compound, space group, case, method, result
Ga4Pb3CaO10, "P1, triclinic", -, SevenNet-0 (machine-learned potential), volume 13.8 Å³/atom
Cu2NiSc3, "P4/mmm, tetragonal", using the Sc3NiZn2 cell parameters, HSE03, theoretical band gap 0.00 eV